Computed values

At the r2SCAN meta-GGA level, LuBiO3 (Pna21) shows a V/N of 14.8 Å^3/atom. At the an optimally tuned hybrid (PBE-based) level, LiMgN (P42/mmc) shows a calculated optimally tuned hybrid-functional separation between the lowest direct gap and the fundamental gap of 0.01 eV, a SR exact-exchange weight from optimal tuning of 25.2 % and a Wannier function spread (tuning orbital) of 1.52 Å². At the HSE06 hybrid DFT level, monoclinic calcium aluminum niobium oxide Ca2AlNbO6 (P21/c) shows a net magnetic moment μ of 0.00 μB per atom. According to r2SCAN+U, monoclinic iron oxide FeO (C2/c) has a min(E_non-FM) − EFM of -52 meV per magnetic atom. According to r2SCAN meta-GGA, tetragonal Zr4SiP (I422) has a calculated Eg of 0.00 eV. According to GGA-PBE, Cu5Al2B3S10 (C222) has a net magnetic moment μ of 0.00 μB per atom. According to r2SCAN+rVV10, tetragonal CdAsP (P4322) has a crystallographic density Dx of 5.15 g/cc, an E_hull (compound itself excluded from the hull) of 7 meV per atom and a crystal binding energy relative to isolated atoms of 2.79 eV/atom. At the r2SCAN meta-GGA level, monoclinic ScCrO2(OH)2 (Cc) shows a calculated Eg of 2.58 eV. At the r2SCAN meta-GGA level, Cs2SnO3 (Cmcm) shows a crystallographic density Dx of 5.60 g/cc, an E_hull (compound itself excluded from the hull) of -51 meV per atom and a crystal binding energy relative to isolated atoms of 3.94 eV/atom. At the r2SCAN+rVV10 level, triclinic PtS2Br6 (P-1) shows a V/N of 28.0 Å^3/atom. According to r2SCAN+U, rhombohedral LiCr3TeO8 (R3m) (remark: the magnetic order is undecided) has a maximum local moment m_max of 2.38 Bohr magnetons, a saturation magnetisation μ_0M_s of 0.24 T and a min(E_non-FM) − EFM of -16 meV per magnetic atom. According to r2SCAN+rVV10, cubic Tl3SbTe4 (I-43m) has a bulk modulus B of 20 GPa. According to r2SCAN meta-GGA, Mn3ReN4 (Cmcm) has a heat of formation of -0.43 eV/atom. According to r2SCAN meta-GGA, hexagonal thorium rhodium iridium phosphide Th3RhIr2P3 (P63/mmc) has a heat of formation of -1.41 eV/atom. According to GGA-PBEsol, orthorhombic La3SmAl2 intermetallic (Pmc21) has a f-electron excitation energy to the unoccupied bands in the Hubbard-I approximation of 5.2 eV. According to r2SCAN+U, monoclinic nickel oxide Ni2O3 (C2/m) has a V/N of 9.6 Å^3/atom. According to HSEsol, BiSb3Cl2 (Pnma) has a V/N of 32.4 Å^3/atom. At the r2SCAN+rVV10 level, monoclinic cesium thallium fluoride CsTlF2 (P21/m) shows a net magnetic moment μ of 0.00 μB per atom. According to r2SCAN meta-GGA, rhombohedral thallium indium bromide TlInBr2 (R-3m) has a calculated Eg of 1.90 eV. According to r2SCAN+U, Ac2NiTcO6 (P4/mmm) has a heat of formation of -2.73 eV/atom. At the r2SCAN meta-GGA level, monoclinic strontium cadmium osmium oxide SrCdOsO5 (C2/c) shows a crystallographic density Dx of 7.19 g/cc and a crystal binding energy relative to isolated atoms of 4.81 eV/atom. According to r2SCAN meta-GGA, hexagonal EuBeSiO4 (P63) has a heat of formation of -3.14 eV/atom. According to GGA-PBEsol, hexagonal potassium cobalt hydride K2CoH7 (P63mc) has a crystallographic density Dx of 2.06 g/cc. At the r2SCAN meta-GGA level, trigonal sodium calcium lanthanum antimonide NaCaLaSb2 (P3m1) shows a net magnetic moment μ of 0.00 μB per atom. According to r2SCAN+D3, RbOH (Cmc21) has a V/N of 15.3 Å^3/atom. According to r2SCAN meta-GGA, Zr8N5 (Pm) has a heat of formation of -1.52 eV/atom. According to r2SCAN meta-GGA, rhombohedral yttrium magnesium boride Y3MgB5 (R-3m) has a G of 72 GPa and a Young's modulus (Y) of 176 GPa. At the r2SCAN meta-GGA level, tetragonal Ce2Rh2In intermetallic (P4/mbm) shows a net magnetic moment μ of 0.09 μB per atom. At the r2SCAN+U level, CsFeO4 (P-1) (remark: the magnetic order is undecided) shows a net magnetic moment μ of 0.00 μB per atom. At the r2SCAN meta-GGA level, hexagonal TiMnNi2Ga2 intermetallic (P63/mmc) shows a V/N of 13.2 Å^3/atom. At the r2SCAN meta-GGA level, CaIn2Sn (P4/mmm) shows a net magnetic moment μ of 0.00 μB per atom. According to r2SCAN+U, CrO2 (P41212) has a calculated Eg of 0.00 eV.